Computed values

With B2GP-PLYP-D3(BJ)//ωB97X-D3(BJ), we obtain for the gas-phase dissociative electron attachment e⁻ + GeCl3(NEt2) → GeCl3 + NEt2⁻ (remark: not checked against measurements) a 0 K thermochemical limit for the reaction of 2.48 eV.
Calculations on the gas-phase dissociative ionization e⁻ + nPrOH → C2H5 + CH2OH⁺ + 2 e⁻ (parent molecule: 1-propanol) with PBE0-D3(BJ)//ωB97X-D3(BJ) yield a 0 K thermochemical limit for the reaction of 11.12 eV.
With CCSD(T)//ωB97X-D3(BJ), we obtain for dissociative electron capture by gaseous InF(NH$_2$)$_2$ to form the InF(NH$_2$)⁻ anion and neutral NH$_2$ (remark: not checked against measurements) a 0 K thermochemical limit for the reaction of 0.57 eV.
Calculations on the gas-phase dissociative electron attachment e⁻ + ZnMeI → ZnMe⁻ + I with CCSD(T)//ωB97X-D3(BJ) (remark: not checked against measurements) yield a 0 K thermochemical limit for the reaction of 2.64 eV.
With B2GP-PLYP-D3(BJ)//ωB97X-D3(BJ), we obtain for the gas-phase dissociative ionization e⁻ + MoO2Cl(OEt) → MoO2(OEt) + Cl⁺ + 2 e⁻ (remark: not checked against measurements) a 0 K thermochemical limit for the reaction of 17.33 eV.
With B2GP-PLYP-D3(BJ)//ωB97X-D3(BJ), we obtain for the gas-phase ion-pair formation e⁻ + Ru(acac)2(CO)2 → Ru(acac)2(CO)⁻ + CO⁺ + e⁻ (acac: acetylacetonato) (remark: not checked against measurements) a 0 K thermochemical limit for the reaction of 14.64 eV.
Calculations on the gas-phase dissociative ionization e⁻ + In(MeCp)Me2 → In(MeCp)Me⁺ + CH3 + 2 e⁻ with ωB97M-V//ωB97X-D3(BJ) (remark: not checked against measurements) yield a 0 K thermochemical limit for the reaction of 8.22 eV.
With CCSD(T)//ωB97X-D3(BJ), we obtain for the gas-phase ion-pair formation e⁻ + PH2(OSiMe3) → PH2⁻ + OSiMe3⁺ (rearranged) + e⁻ (remark: not checked against measurements) a 0 K thermochemical limit for the reaction of 8.78 eV.
Calculations on the gas-phase dissociative electron attachment e⁻ + GaMe2Br → GaMeBr + CH3⁻ with CCSD(T)//ωB97X-D3(BJ) (remark: not checked against measurements) yield a 0 K thermochemical limit for the reaction of 3.15 eV.
With B2GP-PLYP-D3(BJ)//ωB97X-D3(BJ), we obtain for the gas-phase dissociative electron attachment e⁻ + Si2 → Si⁻ + Si (parent molecule: disilicon) (remark: not checked against measurements) a 0 K thermochemical limit for the reaction of 1.95 eV.
Calculations on the gas-phase ion-pair formation e⁻ + TaCl4(OSiMe3) → TaCl4⁻ + OSiMe3⁺ (rearranged) + e⁻ with PBE0-D3(BJ)//ωB97X-D3(BJ) (remark: not checked against measurements; a ground state's spin is unsure) yield a 0 K thermochemical limit for the reaction of 9.07 eV.
With PBE0-D3(BJ)//ωB97X-D3(BJ), we obtain for the gas-phase ion-pair formation e⁻ + AlBr3(NCMe) → AlBr3⁻ + MeCN⁺ + e⁻ (NCMe: acetonitrile) (remark: not checked against measurements) a 0 K thermochemical limit for the reaction of 11.37 eV.
Calculations on the gas-phase dissociative electron attachment e⁻ + Mg(OMe) → Mg + OCH3⁻ with PBE0-D3(BJ)//ωB97X-D3(BJ) (remark: not checked against measurements) yield a 0 K thermochemical limit for the reaction of 1.01 eV.
Calculations on the gas-phase ion-pair dissociation e⁻ + FCO → CF⁺ + O⁻ + e⁻ with r2SCAN-D4//ωB97X-D3(BJ) (remark: not checked against measurements) yield a 0 K thermochemical limit for the reaction of 15.07 eV.
Calculations on the gas-phase ion-pair formation e⁻ + 1,3,5-C6H3F3 → C6H2F3⁺ (SMILES Fc1[c]c(F)cc(F)c1) + H⁻ + e⁻ (parent molecule: 1,3,5-trifluorobenzene) with ωB97M-V//ωB97X-D3(BJ) (remark: not checked against measurements) yield a 0 K thermochemical limit for the reaction of 13.78 eV.
With CCSD(T)//ωB97X-D3(BJ), we obtain for the gas-phase ion-pair dissociation e⁻ + InF$_2$Br → InFBr⁺ + F⁻ + e⁻ (remark: not checked against measurements) a 0 K thermochemical limit for the reaction of 9.47 eV.
Calculations on the gas-phase dissociative ionization e⁻ + AsH2(OEt) → AsH(OEt)⁺ + H + 2 e⁻ with B2GP-PLYP-D3(BJ)//ωB97X-D3(BJ) (remark: not checked against measurements) yield a 0 K thermochemical limit for the reaction of 10.62 eV.
With CCSD(T)//ωB97X-D3(BJ), we obtain for dissociative electron attachment to gas-phase C$_2$H$_5$F yielding H⁻ and CH$_2$FCH$_2$ (parent molecule: fluoroethane) (remark: not checked against measurements) a 0 K thermochemical limit for the reaction of 3.64 eV.
With PBE0-D3(BJ)//ωB97X-D3(BJ), we obtain for the gas-phase dissociative ionization e⁻ + Rh(MeCp)2 → Rh(MeCp)⁺ + MeCp + 2 e⁻ (remark: not checked against measurements) a 0 K thermochemical limit for the reaction of 10.00 eV.
With ωB97M-V//ωB97X-D3(BJ), we obtain for the gas-phase dissociative electron attachment e⁻ + CMe4 → tBu⁻ + CH3 (parent molecule: neopentane) (remark: not checked against measurements) a 0 K thermochemical limit for the reaction of 3.80 eV.
Calculations on the gas-phase electron-impact dissociative ionization HN$_3$ + e⁻ → N⁺ + N$_2$H + 2e⁻ (parent molecule: hydrazoic acid) with PBE0-D3(BJ)//ωB97X-D3(BJ) yield a 0 K thermochemical limit for the reaction of 19.27 eV.
With CCSD(T)//ωB97X-D3(BJ), we obtain for the gas-phase dissociative electron attachment e⁻ + SnMeF3 → SnMeF2⁻ + F (remark: not checked against measurements) a 0 K thermochemical limit for the reaction of 2.08 eV.
Calculations on the production of PF$_3$⁻ plus W(CO)$_4$ by dissociative attachment of a free electron to vapor-phase W(CO)$_4$(PF$_3$) with B2GP-PLYP-D3(BJ)//ωB97X-D3(BJ) (remark: not checked against measurements) yield a 0 K thermochemical limit for the reaction of 2.27 eV.
With r2SCAN-D4//ωB97X-D3(BJ), we obtain for the dissociative attachment reaction e⁻ + Co(OAc)$_2$(g) → Co(OAc)⁻(g, rearranged) + OAc(g) (remark: not checked against measurements) a 0 K thermochemical limit for the reaction of 3.36 eV.
With CCSD(T)//ωB97X-D3(BJ), we obtain for the gas-phase dissociative electron attachment e⁻ + SbEt2 → SbEt + C2H5⁻ (remark: not checked against measurements) a 0 K thermochemical limit for the reaction of 2.30 eV.
With r2SCAN-D4//ωB97X-D3(BJ), we obtain for the gas-phase dissociative electron attachment e⁻ + MgH(NHMe) → MgH⁻ + NHMe (remark: not checked against measurements) a 0 K thermochemical limit for the reaction of 2.20 eV.
With B2GP-PLYP-D3(BJ)//ωB97X-D3(BJ), we obtain for the gas-phase ion-pair formation e⁻ + PtMe2(cod) → PtMe2⁻ + cod⁺ + e⁻ (cod: 1,5-cyclooctadiene) (remark: not checked against measurements) a 0 K thermochemical limit for the reaction of 10.43 eV.
Calculations on the production of SiH$_3$⁻ plus Y(SiH$_3$)$_2$ by dissociative attachment of a free electron to vapor-phase Y(SiH$_3$)$_3$ with CCSD(T)//ωB97X-D3(BJ) (remark: not checked against measurements) yield a 0 K thermochemical limit for the reaction of 1.14 eV.
Calculations on the gas-phase ion-pair formation e⁻ + BH(NEt2) → B(NEt2)⁺ + H⁻ + e⁻ with PBE0-D3(BJ)//ωB97X-D3(BJ) (remark: not checked against measurements) yield a 0 K thermochemical limit for the reaction of 10.16 eV.
With PBE0-D3(BJ)//ωB97X-D3(BJ), we obtain for the gas-phase electron-impact dissociative ionization RuHF + e⁻ → H⁺ + RuF + 2e⁻ (remark: not checked against measurements; a ground state's spin is unsure) a 0 K thermochemical limit for the reaction of 16.31 eV.
Calculations on the process PBr(g) + e⁻ → P(g) + Br⁺(g) + 2e⁻ with r2SCAN-D4//ωB97X-D3(BJ) (remark: not checked against measurements) yield a 0 K thermochemical limit for the reaction of 14.76 eV.
Calculations on the gas-phase dissociative ionization e⁻ + IrO2Cl2 → IrO2Cl⁺ + Cl + 2 e⁻ with PBE0-D3(BJ)//ωB97X-D3(BJ) (remark: not checked against measurements) yield a 0 K thermochemical limit for the reaction of 11.84 eV.